Calculated properties

Q: What does r²SCAN+U+rVV10 shifted to the HSE06 gap give for CsFeInCl6 (C2, #5)?
A: The n (λ = 589 nm, E at 16° to c) is 1.72, the refractive index n along [010] at λ = 589 nm is 1.73 and the refractive index at 589 nm for light polarized at 17° to a is 1.74.

Task: estimate the r²SCAN+rVV10 result for Zr3Se4 (P63/m, #176).
Answer: interband ε_2 at 0.5 eV 34, interband ε_2 at 0.75 eV 27, interband ε_2 at 1 eV 27, interband ε_2 at 1.25 eV 21, interband ε_2 at 1.5 eV 9.4 and interband ε_2 at 2 eV 5.5

Task: estimate the r²SCAN+U result for Sr2FeAuO6 (C2/m).
Answer: principal EFG component V_zz at the Sr site -3.17 ×10²¹ V/m², electric field gradient asymmetry η at the strontium nucleus 0.54, abs(C_Q) for Sr 23.4 MHz, highest pure quadrupole resonance frequency of strontium 3.80 MHz, principal EFG component V_zz at the Fe site -0.73 ×10²¹ V/m² and electric field gradient asymmetry η at the iron nucleus 0.49

Task: estimate the r²SCAN+rVV10 result for Hg3Po2Br2 (I213, #199).
Answer: electron occupation of the 5d subshell per mercury atom 9.9, normalized first moment of the occupied Hg 5d projected density of states about the VBM -5.91 eV, electron occupation of the 6p subshell per polonium atom 4.4, normalized first moment of the occupied Po 6p projected density of states about the VBM -1.72 eV, electron occupation of the 4p subshell per bromine atom 5.7 and normalized first moment of the occupied Br 4p projected density of states about the VBM -1.34 eV